First-principles data

## the aqueous cleavage of the Si-O bond of Si(OH)2F-OSiH3 (a cluster model of SiO2) by HCl, 3 further explicit waters, etchant at 1 mol/L, its parts already together, direct path with no adduct
DLPNO-CCSD(T)/CBS//B3LYP-D4 plus ωB97M-V/SMD solvation results
remark: this method missed its lab check
Gibbs free energy of activation ΔG‡ at 25 °C for the greatest climb from the reactants or any previously reached minimum: 86.4 kJ mol⁻¹
base-10 logarithm of the per-bond Eyring rate in s⁻¹ at 25 °C and a pre-associated etchant concentration of 1 mol L⁻¹: -2.3

## aqueous-phase Si–C scission by HF2⁻ in the Si(OH)3-CH2SiH3 cluster model of SiC or SiCO, associative attack at 1 molar etchant, with 4 more water molecules included explicitly
ωB97M-V/SMD//B3LYP-D4 results
remark: this method missed its lab check
Gibbs free energy of activation ΔG‡ at 25 °C for the greatest climb from the reactants or any previously reached minimum: 142.9 kJ mol⁻¹
base-10 logarithm of the per-bond Eyring rate in s⁻¹ at 25 °C and an etchant concentration of 1 mol L⁻¹: -12.2
log_10 of the second-order transition-state theory rate constant per bond in M⁻¹ s⁻¹ (25 °C, dilute limit): -12.2

## aqueous oxidation of the Si-H bond of Si(SiH3)3-H (a cluster model of silicon) by H2O2 with NH3, 3 more explicit waters, c(etchant) = 1 mol/L, etchant preassembled, oxidation in multiple steps
LC-ωPBE-D3(BJ)/SMD//B3LYP-D4 results
remark: this method missed its lab check
Gibbs free energy of activation ΔG‡ at 25 °C for the greatest climb from the reactants or any previously reached minimum: 151.4 kJ mol⁻¹
base-10 logarithm of the per-bond Eyring rate in s⁻¹ at 25 °C and a pre-associated etchant concentration of 1 mol L⁻¹: -13.7

## aqueous cleavage of the Si-O bond of Si(CH=CH2)(OH)2-OSiH3 (a cluster model of a low-k film or a silane's monolayer) by F⁻, associative attack at 1 molar etchant, with 3 more water molecules included explicitly
ωB97M-V/SMD//B3LYP-D4 results
remark: this method missed its lab check
Gibbs free energy of activation ΔG‡ at 25 °C for the greatest climb from the reactants or any previously reached minimum: 59.9 kJ mol⁻¹
base-10 logarithm of the per-bond Eyring rate in s⁻¹ at 25 °C and an etchant concentration of 1 mol L⁻¹: 2.3
log_10 of the second-order transition-state theory rate constant per bond in M⁻¹ s⁻¹ (25 °C, dilute limit): 2.3

## H3PO4-promoted Si–N hydrolysis of the silicon nitride model cluster SiF3-NHSiH3 in water, associative attack at 1 molar etchant, with 3 more water molecules included explicitly
DLPNO-CCSD(T)/CBS//B3LYP-D4 plus ωB97M-V/SMD solvation results
remark: this method missed its lab check; ωB97M-V's Si-N barriers are far below those from measured etch rates
Gibbs free energy of activation ΔG‡ at 25 °C for the greatest climb from the reactants or any previously reached minimum: 56.3 kJ mol⁻¹
base-10 logarithm of the per-bond Eyring rate in s⁻¹ at 25 °C and an etchant concentration of 1 mol L⁻¹: 2.9

## the aqueous cleavage of the Si-N bond of Si(NH2)2F-NHSiH3 (a cluster model of silicon nitride) by acid hydrolysis with H3O⁺, 4 further explicit waters, etchant at 1 mol/L, associative path
ωB97M-V/SMD//B3LYP-D4 results
remark: this method missed its lab check; probably overstates the barrier, as another protonated group would leave first; ωB97M-V's Si-N barriers are far below those from measured etch rates
Gibbs free energy of activation ΔG‡ at 25 °C for the greatest climb from the reactants or any previously reached minimum: 34.4 kJ mol⁻¹
base-10 logarithm of the per-bond Eyring rate in s⁻¹ at 25 °C and an etchant concentration of 1 mol L⁻¹: 6.8

## reaction of H3PO4 with GaCl2(H2O)–PH2 (model compound for GaP) that cleaves the Ga–P linkage in aqueous solution, 3 additional explicit water molecules, 1 M etchant, pathway in which the metal first binds the incoming group
r²SCAN-D4/SMD//B3LYP-D4 results
remark: this method missed its lab check; the metal has fewer neighbors than in many solids, so may react far more easily than its film; the metal may hold too few waters; ωB97M-V's barriers on metals are below measured ones
Gibbs free energy of activation ΔG‡ at 25 °C for the greatest climb from the reactants or any previously reached minimum: 35.8 kJ mol⁻¹
base-10 logarithm of the per-bond Eyring rate in s⁻¹ at 25 °C and an etchant concentration of 1 mol L⁻¹: 6.5

## aqueous cleavage of the Hf-O bond of Hf(OH)3-OY(OH)2(H2O) (a cluster model of doped or mixed HfO2) by HF2⁻, 3 additional explicit water molecules, 1 M etchant, pathway in which the metal first binds the incoming group
r²SCAN-D4/SMD//B3LYP-D4 results
remark: this method missed its lab check; rough, as its top isn't a saddle; the metal has fewer neighbors than in many solids, so may react far more easily than its film; the metal may hold too few waters; ωB97M-V's barriers on metals are below measured ones; forms with a further bridge, which can be much lower, were left out
Gibbs free energy of activation ΔG‡ at 25 °C for the greatest climb from the reactants or any previously reached minimum: 46.3 kJ mol⁻¹
base-10 logarithm of the per-bond Eyring rate in s⁻¹ at 25 °C and an etchant concentration of 1 mol L⁻¹: 4.7